Simulation summary

otherwise H-saturated Si(001)(2×1), reaction Ge2H6(g) → GeH3* + GeH3* (dissociative adsorption) at neighbouring atoms of two dimers in one row (bare Si and bare Si), 2.36 nm² cell by transition-state theory on r2SCAN+rVV10 (remark: this method missed its lab check on barriers; a lower path may exist) => base-10 logarithm of the per-site rate (s⁻¹, per free site) of barrier crossing from the gas at 1 Torr and 400 °C 0.3, base-10 logarithm of the per-site rate (s⁻¹, per free site) of barrier crossing from the gas at 1 Torr and 600 °C 0.6, base-10 logarithm of the per-site rate (s⁻¹, per free site) of barrier crossing from the gas at 1 Torr and 800 °C 0.8, base-10 logarithm of the per-site rate (s⁻¹, per free site) of barrier crossing from the gas at 1 Torr and 1000 °C 1.0, log10[k(400 °C)/s⁻¹], starting from the adsorbed state 8.1, log10[k(600 °C)/s⁻¹], starting from the adsorbed state 9.0
single-silanol-terminated (101) surface of α-cristobalite SiO2 with a hydroxyl density of 4.9 nm⁻², etch step (*NH)2(*O)SiF + HCl(g) → (*NH)2SiClF + *OH (HCl breaking the Si-O back bond; NH in place of two of the site's O neighbours), 1.63 nm² cell by transition-state theory on HSE06-D3(BJ)//r2SCAN+rVV10 with a ωB97M-V cluster correction (remark: r2SCAN+rVV10 missed its lab check on barriers) => log10 reaction rate (s⁻¹ per free site, from gas, 1 Torr, 25 °C) -25.4, log10 reaction rate (s⁻¹ per free site, from gas, 1 Torr, 250 °C) -13.6, log10 reaction rate (s⁻¹ per free site, from gas, 1 Torr, 600 °C) -7.2, log base 10 of the per-second reaction rate constant of the adsorbed species at 25 °C -23.1, log base 10 of the per-second reaction rate constant of the adsorbed species at 250 °C -8.1, log base 10 of the per-second reaction rate constant of the adsorbed species at 600 °C -0.1